Q: What does MACE-MPA-0 (machine-learned potential) give for vanadium on the Ti site in N$_{5}$Ti$_{4}$ (space group I4/m) (1 in every 16 substituted)?
A: The substitutional energy is 1.44 eV.

Task: estimate the HSE06 result for the (11-20) surface of Co2AgAl (space group P3m1) (6.7 Å film).
Answer: net spin moment 0.98 Bohr magnetons per atom

Task: estimate the TASK result for the (110) AlIr$_{2}$SbTa$_{2}$ surface (space group I$\bar{4}$2d) (8.6 Å slab).
Answer: work function 4.01 eV

Q: What does HSE06 give for Au$_{4}$Cu$_{2}$Ni (space group I4/mmm)?
A: The density of states within about 0.4 eV of the Fermi energy is 0.274 states/eV per atom.

Task: estimate the vdW-DF2 result for the (100) surface of Bi2O2Se (space group C2/c) (4.1 Å film).
Answer: CBM depth below vacuum 2.89 eV

Task: estimate the HSE03 result for the (001) potassium gold(III) chloride surface (space group P2$_{1}$/c) (12.0 Å slab).
Answer: CBM depth below vacuum 4.78 eV

Q: What does r2SCAN+D3(BJ)-ATM give for the (001) Mg$_{4}$O$_{5}$V surface (space group I4/m) (4.2 Å slab) (remark: not the ground state)?
A: The γ$_{surf}$ is 1.32 J/m^2.

Q: What does HSE06 give for B$_{2}$NiTi$_{2}$ (space group P4/mbm)?
A: The density of states within about 0.4 eV of the Fermi energy is 0.321 states/eV per atom.